crystal, symmetry, functional, result, observed
rhombohedral Sr9O7, R-3m, r2SCAN+rVV10, density 4.57 g cm⁻³; energy above the lowest-energy combination of other phases 64 meV atom⁻¹; E_coh per atom 4.94 eV per atom; DOS at the Fermi level 0.16 per eV per atom, -
rhombohedral MgZr3Ni8, R3m, DFT (r2SCAN), density 7.89 g cm⁻³; energy above the lowest-energy combination of other phases 17 meV atom⁻¹; E_coh per atom 5.06 eV per atom; DOS at the Fermi level 0.67 per eV per atom, -
orthorhombic ScSbSe3, Pnma, r2SCAN+rVV10, density 5.10 g cm⁻³; energy above the lowest-energy combination of other phases 4 meV atom⁻¹; E_coh per atom 4.14 eV per atom, -
cubic Sc3ZrSe4, Pm-3m, DFT (r2SCAN), density 5.52 g cm⁻³; energy above the lowest-energy combination of other phases 125 meV atom⁻¹; DOS at the Fermi level 0.64 per eV per atom, -
Mg3Ga2Sb2TeSe2, Imm2, r2SCAN+rVV10, density 4.30 g cm⁻³; energy above the lowest-energy combination of other phases 98 meV atom⁻¹; E_coh per atom 3.28 eV per atom, -
delafossite CuCoO2, R-3m, DFT (r2SCAN), density 6.56 g cm⁻³; energy above the lowest-energy combination of other phases -57 meV atom⁻¹; E_coh per atom 4.69 eV per atom, -
tetragonal TiMoGeSi3, P4mm, DFT (r2SCAN), density 5.90 g cm⁻³; energy above the lowest-energy combination of other phases 152 meV atom⁻¹; E_coh per atom 5.05 eV per atom; DOS at the Fermi level 0.26 per eV per atom, -
rhombohedral PbCN2, R-3m, optB86b-vdW, density 5.93 g cm⁻³; energy above the lowest-energy combination of other phases 115 meV atom⁻¹, PbCN2 (Pnma): density = 6.8 g/cm³
tetragonal Cu2ZnGe5P8, I-4m2, r2SCAN+rVV10, density 4.36 g cm⁻³; energy above the lowest-energy combination of other phases 23 meV atom⁻¹; E_coh per atom 3.82 eV per atom, -
orthorhombic LaGaN2, Pmmn, DFT (r2SCAN), density 7.14 g cm⁻³; E_coh per atom 5.07 eV per atom, -
orthorhombic Be3SiAs2Te2, Cmm2, DFT (r2SCAN), density 4.62 g cm⁻³; energy above the lowest-energy combination of other phases 94 meV atom⁻¹; E_coh per atom 3.58 eV per atom, -
orthorhombic Zr4BN, Imma, DFT (r2SCAN), density 6.12 g cm⁻³; energy above the lowest-energy combination of other phases 51 meV atom⁻¹; E_coh per atom 6.53 eV per atom; DOS at the Fermi level 0.34 per eV per atom, -
triclinic Ra2BaCoO4(O2), P-1, r2SCAN+U, density 6.76 g cm⁻³, -
BeGeN2, P-42c, DFT (r2SCAN), density 4.95 g cm⁻³; energy above the lowest-energy combination of other phases 6 meV atom⁻¹; E_coh per atom 5.07 eV per atom, -
monoclinic TaVP4, Cm, DFT (r2SCAN), density 6.64 g cm⁻³; energy above the lowest-energy combination of other phases 23 meV atom⁻¹; E_coh per atom 5.03 eV per atom; DOS at the Fermi level 0.05 per eV per atom, -
monoclinic RuSb4, P21/c, r2SCAN+rVV10, density 7.80 g cm⁻³; energy above the lowest-energy combination of other phases 185 meV atom⁻¹; E_coh per atom 3.57 eV per atom; DOS at the Fermi level 0.54 per eV per atom, -